Calculated properties

Calculations on SiFI(ads) → SiF(ads) + I(ads) on Si-terminated C54-phase TiSi2(111) with harmonic transition-state theory on rev-vdW-DF2 (remark: this method missed its lab check on barriers; the saddle has no imaginary mode on a rigid slab) yield a log10 of the forward rate constant in s⁻¹ (200 °C) of 8.8, a log10 of the forward rate constant in s⁻¹ (300 °C) of 9.4, a log10 of the forward rate constant in s⁻¹ (400 °C) of 9.9 and a log10 of the backward rate constant in s⁻¹ (300 °C, per site at unit coverages) of 9.1.